Calculations on LiHgAlF6 in P-31c (temperature: 300) with DFT (r2SCAN) yield a share of the heat-carrying phonons' scattering that is by four-phonon collisions at 300 K by the Boltzmann equation in r2SCAN of 11 % and a free path beyond which half of the heat is carried at 300 K by the Boltzmann equation in r2SCAN of 16.6 nm.

Calculations on Y2CrO6 in C2/c (temperature: 300) with DFT (r2SCAN) yield a share of the heat-carrying phonons' scattering that is by four-phonon collisions at 300 K by the Boltzmann equation in r2SCAN of 24 % and a free path beyond which half of the heat is carried at 300 K by the Boltzmann equation in r2SCAN of 3.6 nm.

With DFT (r2SCAN), we obtain for Th2COCl2 in P-4m2 (temperature: 300) a share of the heat-carrying phonons' scattering that is by four-phonon collisions at 300 K by the Boltzmann equation in r2SCAN of 11 % and a free path beyond which half of the heat is carried at 300 K by the Boltzmann equation in r2SCAN of 12.0 nm.

Calculations on IrK3Cl6 in R-3 (temperature: 300) with DFT (r2SCAN) yield a share of the heat-carrying phonons' scattering that is by four-phonon collisions at 300 K by the Boltzmann equation in r2SCAN of 18 % and a free path beyond which half of the heat is carried at 300 K by the Boltzmann equation in r2SCAN of 12.7 nm.

With DFT (r2SCAN), we obtain for CaBa8Te3O18 in P21/c (temperature: 300) a share of the heat-carrying phonons' scattering that is by four-phonon collisions at 300 K by the Boltzmann equation in r2SCAN of 20 % and a free path beyond which half of the heat is carried at 300 K by the Boltzmann equation in r2SCAN of 2.9 nm.

With r2SCAN+rVV10, we obtain for LaKSe3 in Pmmn (temperature: 300) a share of the heat-carrying phonons' scattering that is by four-phonon collisions at 300 K by the Boltzmann equation in r2SCAN of 13 % and a free path beyond which half of the heat is carried at 300 K by the Boltzmann equation in r2SCAN of 19.2 nm.

Calculations on AgNa2Sb in Cmcm with r2SCAN+rVV10 yield a share of the heat-carrying phonons' scattering that is by four-phonon collisions at 300 K by the Boltzmann equation in r2SCAN of 13 % and a lattice thermal conductivity in its best direction at 300 K by the Boltzmann equation in r2SCAN of 1.87 W/(m K).

With DFT (r2SCAN), we obtain for CuGaGeS4 in I-4 (temperature: 300) a share of the heat-carrying phonons' scattering that is by four-phonon collisions at 300 K by the Boltzmann equation in r2SCAN of 16 % and a free path beyond which half of the heat is carried at 300 K by the Boltzmann equation in r2SCAN of 145.3 nm.

Calculations on MgB2C2 in Pbcn (temperature: 300) with DFT (r2SCAN) yield a share of the heat-carrying phonons' scattering that is by four-phonon collisions at 300 K by the Boltzmann equation in r2SCAN of 5 % and a free path beyond which half of the heat is carried at 300 K by the Boltzmann equation in r2SCAN of 17.8 nm.

With DFT (r2SCAN), we obtain for PdBeS2 in P42/mmc (temperature: 300) a share of the heat-carrying phonons' scattering that is by four-phonon collisions at 300 K by the Boltzmann equation in r2SCAN of 6 % and a free path beyond which half of the heat is carried at 300 K by the Boltzmann equation in r2SCAN of 145.8 nm.

Calculations on RhAlO3 in P63/mmc (temperature: 300, grain: 20) with DFT (r2SCAN) yield a share of the heat-carrying phonons' scattering that is by four-phonon collisions at 300 K by the Boltzmann equation in r2SCAN of 2 % and a free path beyond which half of the heat is carried at 300 K by the Boltzmann equation in r2SCAN of 118.4 nm.

Calculations on Ba2OsN4 in P21/m (temperature: 300) with DFT (r2SCAN) yield a share of the heat-carrying phonons' scattering that is by four-phonon collisions at 300 K by the Boltzmann equation in r2SCAN of 20 % and a free path beyond which half of the heat is carried at 300 K by the Boltzmann equation in r2SCAN of 8.1 nm.

Calculations on orthorhombic ruthenium ditelluride (temperature: 300) with DFT (r2SCAN) yield a share of the heat-carrying phonons' scattering that is by four-phonon collisions at 300 K by the Boltzmann equation in r2SCAN of 4 % and a free path beyond which half of the heat is carried at 300 K by the Boltzmann equation in r2SCAN of 72.2 nm.

Calculations on AuLaO3 in Pnma (temperature: 300) with DFT (r2SCAN) yield a share of the heat-carrying phonons' scattering that is by four-phonon collisions at 300 K by the Boltzmann equation in r2SCAN of 8 % and a free path beyond which half of the heat is carried at 300 K by the Boltzmann equation in r2SCAN of 12.0 nm.

Calculations on GaTl2NaF6 in Fm-3m (temperature: 300) with DFT (r2SCAN) yield a share of the heat-carrying phonons' scattering that is by four-phonon collisions at 300 K by the Boltzmann equation in r2SCAN of 31 % and a free path beyond which half of the heat is carried at 300 K by the Boltzmann equation in r2SCAN of 9.1 nm.

Calculations on Sc2ZnSe4 in Fd-3m (temperature: 300, grain: 50) with DFT (r2SCAN) yield a share of the heat-carrying phonons' scattering that is by four-phonon collisions at 300 K by the Boltzmann equation in r2SCAN of 8 %, a free path beyond which half of the heat is carried at 300 K by the Boltzmann equation in r2SCAN of 100.0 nm and a share of the lattice thermal conductivity in r2SCAN at 300 K that is left in grains of 50 nm of 42 %.

With DFT (r2SCAN), we obtain for SrTiO3 in Ima2 (temperature: 300, grain: 20) a share of the heat-carrying phonons' scattering that is by four-phonon collisions at 300 K by the Boltzmann equation in r2SCAN of 16 % and a free path beyond which half of the heat is carried at 300 K by the Boltzmann equation in r2SCAN of 2.1 nm.

With DFT (r2SCAN), we obtain for silver tantalate in R-3c (temperature: 300) a share of the heat-carrying phonons' scattering that is by four-phonon collisions at 300 K by the Boltzmann equation in r2SCAN of 18 % and a free path beyond which half of the heat is carried at 300 K by the Boltzmann equation in r2SCAN of 5.1 nm.

With r2SCAN+rVV10, we obtain for La4PoO4Se in P4/mmm (temperature: 300) a share of the heat-carrying phonons' scattering that is by four-phonon collisions at 300 K by the Boltzmann equation in r2SCAN of 11 % and a free path beyond which half of the heat is carried at 300 K by the Boltzmann equation in r2SCAN of 14.4 nm.

With DFT (r2SCAN), we obtain for TaNaO2 in R3m (temperature: 300) a share of the heat-carrying phonons' scattering that is by four-phonon collisions at 300 K by the Boltzmann equation in r2SCAN of 6 % and a free path beyond which half of the heat is carried at 300 K by the Boltzmann equation in r2SCAN of 64.7 nm.

Calculations on tetragonal TlSe in I4/mcm (temperature: 300) with r2SCAN+rVV10 yield a share of the heat-carrying phonons' scattering that is by four-phonon collisions at 300 K by the Boltzmann equation in r2SCAN of 33 % and a free path beyond which half of the heat is carried at 300 K by the Boltzmann equation in r2SCAN of 3.7 nm.

With DFT (r2SCAN), we obtain for KAuO2 in Cmcm (temperature: 300) a share of the heat-carrying phonons' scattering that is by four-phonon collisions at 300 K by the Boltzmann equation in r2SCAN of 14 % and a free path beyond which half of the heat is carried at 300 K by the Boltzmann equation in r2SCAN of 12.5 nm.

Calculations on RhBO3 in R-3c (temperature: 300) with DFT (r2SCAN) yield a share of the heat-carrying phonons' scattering that is by four-phonon collisions at 300 K by the Boltzmann equation in r2SCAN of 3 % and a free path beyond which half of the heat is carried at 300 K by the Boltzmann equation in r2SCAN of 153.9 nm.

Calculations on half-Heusler BiMgLi (temperature: 300) with DFT (r2SCAN) yield a share of the heat-carrying phonons' scattering that is by four-phonon collisions at 300 K by the Boltzmann equation in r2SCAN of 11 % and a free path beyond which half of the heat is carried at 300 K by the Boltzmann equation in r2SCAN of 163.0 nm.

Calculations on TiPN3 in C2/c (temperature: 300, grain: 20) with DFT (r2SCAN) yield a share of the heat-carrying phonons' scattering that is by four-phonon collisions at 300 K by the Boltzmann equation in r2SCAN of 3 % and a free path beyond which half of the heat is carried at 300 K by the Boltzmann equation in r2SCAN of 114.5 nm.

Calculations on ZrPdSe2S2 in P-3m1 (temperature: 300) with r2SCAN+rVV10 yield a share of the heat-carrying phonons' scattering that is by four-phonon collisions at 300 K by the Boltzmann equation in r2SCAN of 7 % and a free path beyond which half of the heat is carried at 300 K by the Boltzmann equation in r2SCAN of 80.1 nm.

Calculations on Pa3LaO9 in P3m1 (temperature: 300) with DFT (r2SCAN) yield a share of the heat-carrying phonons' scattering that is by four-phonon collisions at 300 K by the Boltzmann equation in r2SCAN of 4 % and a free path beyond which half of the heat is carried at 300 K by the Boltzmann equation in r2SCAN of 21.7 nm.

Calculations on Rh2S3 in R-3c (temperature: 300) with DFT (r2SCAN) yield a share of the heat-carrying phonons' scattering that is by four-phonon collisions at 300 K by the Boltzmann equation in r2SCAN of 2 % and a free path beyond which half of the heat is carried at 300 K by the Boltzmann equation in r2SCAN of 120.0 nm.

With DFT (r2SCAN), we obtain for chalcopyrite CuGaS2 in I-42d (temperature: 300) a share of the heat-carrying phonons' scattering that is by four-phonon collisions at 300 K by the Boltzmann equation in r2SCAN of 13 % and a free path beyond which half of the heat is carried at 300 K by the Boltzmann equation in r2SCAN of 218.9 nm.

With DFT (r2SCAN), we obtain for TaBO4 in I41/amd (temperature: 300, grain: 20) a share of the heat-carrying phonons' scattering that is by four-phonon collisions at 300 K by the Boltzmann equation in r2SCAN of 2 % and a free path beyond which half of the heat is carried at 300 K by the Boltzmann equation in r2SCAN of 187.5 nm.

With DFT (r2SCAN), we obtain for TaRh2RbO6 in R-3 (temperature: 300) a share of the heat-carrying phonons' scattering that is by four-phonon collisions at 300 K by the Boltzmann equation in r2SCAN of 9 % and a free path beyond which half of the heat is carried at 300 K by the Boltzmann equation in r2SCAN of 4.5 nm.

Calculations on Be2RaN2 in I4/mcm (temperature: 300) with DFT (r2SCAN) yield a share of the heat-carrying phonons' scattering that is by four-phonon collisions at 300 K by the Boltzmann equation in r2SCAN of 11 % and a free path beyond which half of the heat is carried at 300 K by the Boltzmann equation in r2SCAN of 13.1 nm.